First-principles data

rhombohedral NaAlAg$_{2}$Cl$_{6}$ (R3), under 6 GPa pressure / RS-DDH / calculated band-gap energy: 5.58 eV
tetragonal CrPd$_{12}$Sn$_{3}$ (P4/mmm) / PBEsol+DMFT / largest long-lived d-shell local moment in the paramagnetic state: 4.065 μB / largest instantaneous d-electron local moment: 4.202 μB
Ti3MoIr2 (P-3m1) / AM05 / mean density of states in a window of roughly ±0.4 eV centred on E$_{F}$: 0.353 states/eV per atom
monoclinic CuNbO$_{3}$ (C2/m) / PBEsol (remark: doubtful) / CBM effective mass: 1.86 m_e
orthorhombic Pd$_{3}$Ag$_{2}$Pb (Cmmm) / PBEsol / calculated band-gap energy: 0.00 eV
monoclinic Mg$_{2}$Fe$_{2}$Ge$_{2}$N (C2/m), +1.5% biaxial strain parallel to (010) / PBEsol / mean density of states in a window of roughly ±0.2 eV centred on E$_{F}$: 0.543 states/eV per atom
scheelite-type PbWO4 (I41/a), +1% uniaxial strain along [001], other dimensions held / SevenNet-l3i5 (machine-learned potential) / elastic strain energy: 0.409 meV per atom / longitudinal stress in uniaxial tension (+) or compression (−): 0.820 GPa
trigonal AuIn$_{2}$SnBi (P3m1), +3% biaxial strain parallel to (0001) / r²SCAN / out-of-plane strain normal to (0001): -3.307 %
rhombohedral Au$_{4}$In$_{3}$Sn$_{3}$Sb$_{2}$ (R3m), +0.5% biaxial strain parallel to (0001) / r²SCAN / average volume per atom: 25.1 Å^3/atom
cubic Ti$_{3}$Ru (Fm$\bar{3}$m) / r²SCAN / average volume per atom: 15.8 Å^3/atom
cubic Sr$_{3}$GeS (Pm$\bar{3}$m), fixed Sr$_{3}$SnS cell / CAM-B3LYP / calculated minimum direct band gap: 1.932 eV
Ba4Zn2PNAs2 (Pm), -1.5% biaxial strain in the (001) plane, other dimensions held / BLYP+D3(BJ) / hole conductivity effective mass (directional harmonic mean): 0.277 m_e
tetragonal Hg$_{2}$Cd$_{2}$S$_{3}$Te (P4mm) / r²SCAN / enthalpy of formation: -0.33 eV/atom
tetragonal Ba$_{4}$Hf$_{3}$O$_{10}$ (I4/mmm) / PBEsol / lowest optical phonon frequency at Γ (imaginary shown as negative): 49.75 cm⁻¹
tetragonal NbMoAl$_{6}$ (P4/mmm) / r²SCAN / cell length a: 3.809 Å / cell length c: 8.443 Å / ρ$_{calc}$: 4.754 g/cm3 / mean NN distance: 2.694 Å / shortest center-to-vertex distance in the Mo coordination polyhedron: 2.694 Å / first-shell Mo bond distance (max.): 2.822 Å
monoclinic C$_{2}$H$_{8}$IN (C2/m) / r2SCAN+D4 / CBM effective mass: 0.80 m_e